Calculated properties

When an In atom (bonded to 5 O; to 6 O without the defect; 2.39 Å from the defect) at an O vacancy (charge 0; the missing O was bonded to 3 In and 1 Ga; nearest metals In at 1.5 Å, In at 2.1 Å, In at 2.4 Å, Ga at 2.8 Å and In at 3.7 Å) in InGaZnO4 (amorphous, quench rate = 270 K/ps) is calculated with r²SCAN (remark: not checked against measurements; a learned potential made the glass; with the core hole its sign may differ), the initial-state indium 1s core-electron binding energy minus its mean value in the film without defects is 0.04 eV and the initial-state In 1s core-level shift (CLS) from the same atom's binding energy in the pristine structure is 0.36 eV.